Task: estimate the DFT-r2SCAN result for an O atom (bonded to 3 In and 1 Ga; to 2 In and 1 Ga without the defect; 3.01 Å from the defect) at interstitial H (charge -1; as a hydroxyl; nearest metals Ga at 2.6 Å, In at 2.7 Å, In at 2.9 Å, In at 2.9 Å and Ga at 2.9 Å) in non-crystalline In-Ga oxide of metal composition In:Ga = 1:1 (remark: not checked against measurements; a learned potential made the glass; metals trap two of the electrons, and in HSE06 such forms are almost never as stable as charge +1; without the cell's charged background, about 0.2 eV higher per unit of positive charge; with the core hole its sign may differ).
Answer: O 1s BE shift (initial state only) vs. mean O BE of the defect-free film 0.37 eV and O 1s binding energy shift in the initial-state approximation, relative to the same atom without the defect 0.18 eV

Q: What does DFT-r2SCAN give for an O atom (bonded to 2 Ga and 1 Zn; 3.35 Å from the defect) at interstitial H (charge -1; as H on metal; nearest metals Zn at 1.7 Å, Ga at 2.0 Å, In at 2.2 Å, In at 2.3 Å and Zn at 2.9 Å) in amorphous In-Ga-Zn oxide (In:Ga:Zn = 2:3:1) (remark: not checked against measurements; a learned potential made the glass; usually not the lowest form at this charge; without the cell's charged background, about 0.2 eV higher per unit of positive charge; with the core hole its sign may differ)?
A: The O 1s BE shift (initial state only) vs. mean O BE of the defect-free film is 0.20 eV and the O 1s binding energy shift in the initial-state approximation, relative to the same atom without the defect is 0.10 eV.

Q: What does DFT-r2SCAN give for an O atom (bonded to 3 Ga; 2.69 Å from the defect) at an O vacancy (charge 0; the missing O was bonded to 3 Ga; nearest metals Ga at 1.5 Å, Ga at 1.6 Å, Ga at 2.1 Å, Ga at 3.2 Å and Ga at 3.4 Å) in am-Ga2O3 (remark: not checked against measurements; a learned potential made the glass; with the core hole its sign may differ)?
A: The O 1s BE shift (initial state only) vs. mean O BE of the defect-free film is -0.42 eV and the O 1s binding energy shift in the initial-state approximation, relative to the same atom without the defect is 0.03 eV.

Q: What does DFT-r2SCAN give for an O atom (bonded to 3 In and 1 Zn; 2.56 Å from the defect) at an O vacancy with one H 2.6 Å away (charge -1; as H on metal; the missing O was bonded to 2 In and 2 Zn; the metals nearest to the vacant site are In at 1.6 Å, In at 2.0 Å, Zn at 2.2 Å, Zn at 2.3 Å and Ga at 3.4 Å) in low-density a-InGaZnO4 (ρ = 5.24 g/cm³) (remark: not checked against measurements; a learned potential made the glass; metals trap two of the electrons, and in HSE06 such forms are almost never as stable as charge +1; without the cell's charged background, about 0.2 eV higher per unit of positive charge; with the core hole its sign may differ)?
A: The O 1s BE shift (initial state only) vs. mean O BE of the defect-free film is -0.25 eV and the O 1s binding energy shift in the initial-state approximation, relative to the same atom without the defect is -0.09 eV.

Q: What does DFT-r2SCAN give for an O atom (bonded to 2 In and 1 Zn; 3.08 Å from the defect) at an O vacancy (charge 0; the missing O was bonded to 2 In and 1 Zn; nearest metals In at 1.7 Å, In at 2.2 Å, Zn at 2.4 Å, In at 3.0 Å and In at 3.1 Å) in In-Ga-Zn oxide (amorphous, 2:1:3 metal atomic ratio) (remark: not checked against measurements; a learned potential made the glass; with the core hole its sign may differ)?
A: The O 1s BE shift (initial state only) vs. mean O BE of the defect-free film is -0.03 eV and the O 1s binding energy shift in the initial-state approximation, relative to the same atom without the defect is 0.13 eV.

Q: What does DFT-r2SCAN give for an O atom (bonded to 2 Ga and 1 Zn; to 1 In, 2 Ga and 1 Zn without the defect; 1.81 Å from the defect) at interstitial H (charge -1; as a hydroxyl; nearest metals Ga at 2.5 Å, Ga at 2.6 Å, Ga at 2.6 Å, In at 2.8 Å and In at 2.8 Å) in In-Ga-Zn oxide (amorphous, 3:2:1 metal atomic ratio) (remark: not checked against measurements; a learned potential made the glass; it may ionize in a larger cell; metals trap two of the electrons, and in HSE06 such forms are almost never as stable as charge +1; includes a lasting rearrangement of the glass; without the cell's charged background, about 0.2 eV higher per unit of positive charge; with the core hole its sign may differ)?
A: The O 1s BE shift (initial state only) vs. mean O BE of the defect-free film is 0.20 eV and the O 1s binding energy shift in the initial-state approximation, relative to the same atom without the defect is 0.11 eV.

Q: What does DFT-r2SCAN give for an O atom (bonded to 2 In and 2 Zn; 2.61 Å from the defect) at an O vacancy (charge +2; the missing O was bonded to 2 In and 1 Zn; nearest metals Zn at 2.3 Å, In at 2.3 Å, In at 2.5 Å, Zn at 3.0 Å and Zn at 3.1 Å) in amorphous In-Zn oxide (In:Zn = 5:1) (remark: not checked against measurements; a learned potential made the glass; without the cell's charged background, about 0.2 eV higher per unit of positive charge; with the core hole its sign may differ)?
A: The O 1s BE shift (initial state only) vs. mean O BE of the defect-free film is -0.07 eV and the O 1s binding energy shift in the initial-state approximation, relative to the same atom without the defect is 0.40 eV.

Q: What does DFT-r2SCAN give for an O atom (bonded to 2 In and 1 Ga; 2.77 Å from the defect) at interstitial H (charge -1; as H on metal; nearest metals Ga at 1.6 Å, Ga at 2.0 Å, Ga at 2.9 Å, Ga at 3.0 Å and In at 3.1 Å) in amorphous In-Ga oxide (In:Ga = 1:2) (remark: not checked against measurements; a learned potential made the glass; usually not the lowest form at this charge; without the cell's charged background, about 0.2 eV higher per unit of positive charge; with the core hole its sign may differ)?
A: The O 1s BE shift (initial state only) vs. mean O BE of the defect-free film is -0.47 eV and the O 1s binding energy shift in the initial-state approximation, relative to the same atom without the defect is -0.19 eV.

Task: estimate the DFT-r2SCAN result for an O atom (bonded to 1 In and 2 Ga; 3.86 Å from the defect) at an O vacancy holding two H (charge 0; as two H on metals; the missing O was bonded to 1 In and 2 Ga; nearest metals Ga at 2.0 Å, In at 2.0 Å, Ga at 2.4 Å, Ga at 3.0 Å and Ga at 3.2 Å) in amorphous In-Ga oxide (In:Ga = 1:5) (remark: not checked against measurements; a learned potential made the glass; with the core hole its sign may differ).
Answer: O 1s BE shift (initial state only) vs. mean O BE of the defect-free film 0.50 eV and O 1s binding energy shift in the initial-state approximation, relative to the same atom without the defect 0.13 eV

Q: What does DFT-r2SCAN give for an O atom (bonded to 4 Zn; 2.63 Å from the defect) at an O vacancy holding one H (charge +1; as H on metal; the missing O was bonded to 2 In and 2 Zn; nearest metals Zn at 1.7 Å, In at 2.0 Å, In at 2.6 Å, Zn at 2.8 Å and Zn at 3.0 Å) in In-Ga-Zn oxide (amorphous, 5:1:6 metal atomic ratio) (remark: not checked against measurements; a learned potential made the glass; without the cell's charged background, about 0.2 eV higher per unit of positive charge; with the core hole its sign may differ)?
A: The O 1s BE shift (initial state only) vs. mean O BE of the defect-free film is 0.47 eV and the O 1s binding energy shift in the initial-state approximation, relative to the same atom without the defect is 0.44 eV.

Task: estimate the DFT-r2SCAN result for an O atom (bonded to 3 In and 1 Zn; 2.76 Å from the defect) at an O vacancy holding one H (charge +1; as H on metal; the missing O was bonded to 2 In, 1 Ga and 1 Zn; nearest metals Ga at 1.7 Å, In at 2.2 Å, In at 2.3 Å, Zn at 2.7 Å and Ga at 3.2 Å) in In-Ga-Zn oxide (amorphous, 3:1:1 metal atomic ratio) (remark: not checked against measurements; a learned potential made the glass; includes a lasting rearrangement of the glass; without the cell's charged background, about 0.2 eV higher per unit of positive charge; with the core hole its sign may differ).
Answer: O 1s BE shift (initial state only) vs. mean O BE of the defect-free film 0.52 eV and O 1s binding energy shift in the initial-state approximation, relative to the same atom without the defect 0.11 eV

Task: estimate the DFT-r2SCAN result for an O atom (bonded to 2 Ga and 2 Zn; 3.75 Å from the defect) at interstitial H (charge +1; as a hydroxyl; nearest metals Zn at 2.4 Å, Ga at 2.5 Å, In at 2.7 Å, Zn at 2.8 Å and Zn at 2.9 Å) in In-Ga-Zn oxide (amorphous, 1:2:1 metal atomic ratio) (remark: not checked against measurements; a learned potential made the glass; without the cell's charged background, about 0.2 eV higher per unit of positive charge; with the core hole its sign may differ).
Answer: O 1s BE shift (initial state only) vs. mean O BE of the defect-free film 0.20 eV and O 1s binding energy shift in the initial-state approximation, relative to the same atom without the defect 0.09 eV

Task: estimate the DFT-r2SCAN result for an O atom (bonded to 1 In and 2 Ga; 3.09 Å from the defect) at an O vacancy (charge +2; the missing O was bonded to 3 Ga; nearest metals Ga at 1.7 Å, Ga at 2.3 Å, Ga at 2.3 Å, Ga at 3.4 Å and Ga at 3.6 Å) in amorphous In-Ga-Zn oxide (In:Ga:Zn = 1:4:1) (remark: not checked against measurements; a learned potential made the glass; without the cell's charged background, about 0.2 eV higher per unit of positive charge; with the core hole its sign may differ).
Answer: O 1s BE shift (initial state only) vs. mean O BE of the defect-free film 0.32 eV and O 1s binding energy shift in the initial-state approximation, relative to the same atom without the defect 0.11 eV

Task: estimate the DFT-r2SCAN result for an O atom (bonded to 3 Ga; 3.38 Å from the defect) at an O vacancy holding two H (charge +2; as one H on metal and a hydroxyl; the missing O was bonded to 3 Ga; nearest metals Ga at 1.9 Å, Ga at 2.0 Å, Ga at 2.1 Å, Zn at 3.0 Å and Ga at 3.1 Å) in non-crystalline Ga-Zn oxide of metal composition Ga:Zn = 5:1 (remark: not checked against measurements; a learned potential made the glass; without the cell's charged background, about 0.2 eV higher per unit of positive charge; with the core hole its sign may differ).
Answer: O 1s BE shift (initial state only) vs. mean O BE of the defect-free film 0.30 eV and O 1s binding energy shift in the initial-state approximation, relative to the same atom without the defect 0.30 eV

Q: What does DFT-r2SCAN give for an O atom (bonded to 2 In and 2 Zn; to 3 In and 1 Zn without the defect; 2.17 Å from the defect) at an O vacancy with one H 3.4 Å away (charge -1; as H on metal; the missing O was bonded to 3 In and 1 Zn; the metals nearest to the vacant site are In at 1.7 Å, Zn at 2.0 Å, Zn at 2.2 Å, Zn at 2.7 Å and Zn at 3.0 Å) in non-crystalline In-Zn oxide of metal composition In:Zn = 1:3 (remark: not checked against measurements; a learned potential made the glass; it may ionize in a larger cell; metals trap two of the electrons, and in HSE06 such forms are almost never as stable as charge +1; without the cell's charged background, about 0.2 eV higher per unit of positive charge; with the core hole its sign may differ)?
A: The O 1s BE shift (initial state only) vs. mean O BE of the defect-free film is 0.11 eV and the O 1s binding energy shift in the initial-state approximation, relative to the same atom without the defect is 0.24 eV.

Task: estimate the DFT-r2SCAN result for an O atom (bonded to 4 Zn; 3.50 Å from the defect) at an O vacancy (charge +2; the missing O was bonded to 1 Ga and 2 Zn; nearest metals Zn at 1.8 Å, Ga at 2.4 Å, Zn at 2.5 Å, Zn at 2.7 Å and Ga at 2.8 Å) in In-Ga-Zn oxide (amorphous, 1:3:6 metal atomic ratio) (remark: not checked against measurements; a learned potential made the glass; includes a lasting rearrangement of the glass; without the cell's charged background, about 0.2 eV higher per unit of positive charge; with the core hole its sign may differ).
Answer: O 1s BE shift (initial state only) vs. mean O BE of the defect-free film -0.12 eV and O 1s binding energy shift in the initial-state approximation, relative to the same atom without the defect -0.11 eV

Task: estimate the DFT-r2SCAN result for an O atom (neighbours Zn at 1.92 Å (which has 4 O), In at 2.07 Å (6 O), In at 2.09 Å (5 O)) in non-crystalline In-Zn oxide of metal composition In:Zn = 2:1 (quenched sample no. 4, free of defects) (remark: not checked against measurements; a learned potential made the glass).
Answer: O 1s BE shift (initial state only) vs. mean O BE of the defect-free film -0.66 eV

Task: estimate the DFT-r2SCAN result for an O atom (bonded to 2 Ga and 1 Zn; 2.68 Å from the defect) at interstitial H (charge -1; as H on metal; nearest metals Ga at 1.6 Å, Zn at 1.7 Å, Zn at 2.7 Å, Ga at 2.7 Å and Ga at 3.2 Å) in amorphous Ga-Zn oxide (Ga:Zn = 1:1) (remark: not checked against measurements; a learned potential made the glass; usually not the lowest form at this charge; includes a lasting rearrangement of the glass; without the cell's charged background, about 0.2 eV higher per unit of positive charge; with the core hole its sign may differ).
Answer: O 1s BE shift (initial state only) vs. mean O BE of the defect-free film 0.22 eV and O 1s binding energy shift in the initial-state approximation, relative to the same atom without the defect 0.25 eV

Task: estimate the DFT-r2SCAN result for an O atom (bonded to 3 In; to 4 In without the defect; 3.59 Å from the defect) at an O vacancy with one H 2.5 Å away (charge -1; as H on metal; the missing O was bonded to 3 In and 1 Ga; the metals nearest to the vacant site are Ga at 1.6 Å, In at 2.1 Å, In at 2.2 Å, In at 2.4 Å and In at 3.6 Å) in In-Ga-Zn oxide (amorphous, 10:1:1 metal atomic ratio) (remark: not checked against measurements; a learned potential made the glass; the structure isn't a minimum in HSE06; metals trap two of the electrons, and in HSE06 such forms are almost never as stable as charge +1; without the cell's charged background, about 0.2 eV higher per unit of positive charge; with the core hole its sign may differ).
Answer: O 1s BE shift (initial state only) vs. mean O BE of the defect-free film 0.00 eV and O 1s binding energy shift in the initial-state approximation, relative to the same atom without the defect 0.05 eV

Q: What does DFT-r2SCAN give for an O atom (bonded to 4 In; 3.06 Å from the defect) at interstitial H (charge -1; as a hydroxyl; nearest metals In at 2.5 Å, In at 2.6 Å, In at 2.8 Å, In at 2.9 Å and In at 3.3 Å) in non-crystalline In-Zn oxide of metal composition In:Zn = 1:2 (remark: not checked against measurements; a learned potential made the glass; metals trap two of the electrons, and in HSE06 such forms are almost never as stable as charge +1; includes a lasting rearrangement of the glass; without the cell's charged background, about 0.2 eV higher per unit of positive charge; with the core hole its sign may differ)?
A: The O 1s BE shift (initial state only) vs. mean O BE of the defect-free film is 0.25 eV and the O 1s binding energy shift in the initial-state approximation, relative to the same atom without the defect is 0.17 eV.

Task: estimate the DFT-r2SCAN result for an O atom (of a hydroxyl; neighbours Ga at 2.10 Å (which has 5 O), Zn at 2.14 Å (5 O), In at 2.19 Å (6 O); H at 0.971 Å; 0.97 Å from the defect) at interstitial H (charge -1; as a hydroxyl; nearest metals Ga at 2.3 Å, Ga at 2.5 Å, Ga at 2.6 Å, Zn at 2.6 Å and In at 2.6 Å) in In-Ga-Zn oxide (amorphous, 2:1:2 metal atomic ratio) (remark: not checked against measurements; a learned potential made the glass; metals trap two of the electrons, and in HSE06 such forms are almost never as stable as charge +1; includes a lasting rearrangement of the glass; without the cell's charged background, about 0.2 eV higher per unit of positive charge; with the core hole its sign may differ).
Answer: O 1s BE shift (initial state only) vs. mean O BE of the defect-free film 0.76 eV and O 1s binding energy shift in the initial-state approximation, relative to the same atom without the defect 0.52 eV

Q: What does DFT-r2SCAN give for an O atom (bonded to 1 In, 1 Ga and 2 Zn; 2.82 Å from the defect) at an O vacancy with one H 2.1 Å away (charge -1; as H on metal; the missing O was bonded to 1 Ga and 2 Zn; the metals nearest to the vacant site are Ga at 1.5 Å, Zn at 1.6 Å, Zn at 1.9 Å, Ga at 3.3 Å and Zn at 3.4 Å) in In-Ga-Zn oxide (amorphous, 1:1:4 metal atomic ratio) (remark: not checked against measurements; a learned potential made the glass; it may ionize in a larger cell; metals trap two of the electrons, and in HSE06 such forms are almost never as stable as charge +1; without the cell's charged background, about 0.2 eV higher per unit of positive charge; with the core hole its sign may differ)?
A: The O 1s BE shift (initial state only) vs. mean O BE of the defect-free film is 0.50 eV and the O 1s binding energy shift in the initial-state approximation, relative to the same atom without the defect is -0.24 eV.

Task: estimate the DFT-r2SCAN result for an O atom (bonded to 2 In and 1 Ga; 3.02 Å from the defect) at an O vacancy (charge 0; the missing O was bonded to 2 In and 2 Ga; nearest metals In at 1.7 Å, Ga at 1.7 Å, In at 2.1 Å, Ga at 2.9 Å and Ga at 3.6 Å) in non-crystalline In-Ga oxide of metal composition In:Ga = 2:1 (remark: not checked against measurements; a learned potential made the glass; includes a lasting rearrangement of the glass; with the core hole its sign may differ).
Answer: O 1s BE shift (initial state only) vs. mean O BE of the defect-free film -0.29 eV and O 1s binding energy shift in the initial-state approximation, relative to the same atom without the defect -0.10 eV

Task: estimate the DFT-r2SCAN result for an O atom (bonded to 1 In, 1 Ga and 2 Zn; 3.88 Å from the defect) at an O vacancy holding one H (charge +1; as H on metal; the missing O was bonded to 2 Ga and 1 Zn; nearest metals Ga at 1.8 Å, Zn at 2.2 Å, Ga at 2.9 Å, Zn at 3.1 Å and Zn at 3.2 Å) in In-Ga-Zn oxide (amorphous, 1:1:2 metal atomic ratio) (remark: not checked against measurements; a learned potential made the glass; includes a lasting rearrangement of the glass; without the cell's charged background, about 0.2 eV higher per unit of positive charge; with the core hole its sign may differ).
Answer: O 1s BE shift (initial state only) vs. mean O BE of the defect-free film -0.43 eV and O 1s binding energy shift in the initial-state approximation, relative to the same atom without the defect -0.04 eV